Computed values

Q: What does DFT (PBEsol) give for monoclinic FeSeO (P2₁/c)?
A: The ΔEf is -0.6 eV atom⁻¹.

Q: What does DFT (r2SCAN) give for Pb6S2SeTe3 (C2/m)?
A: The ΔEf is -0.6 eV atom⁻¹.

Q: What does SevenNet-l3i5 (machine-learned potential) give for monoclinic Pt₄CoCu₅ (C2/m)?
A: The ΔEf is -0.1 eV atom⁻¹.

Task: estimate the PET-MAD-S 1.6 (machine-learned potential) result for hexagonal Nb₆CuP₂ (P-62m).
Answer: ΔEf -0.5 eV atom⁻¹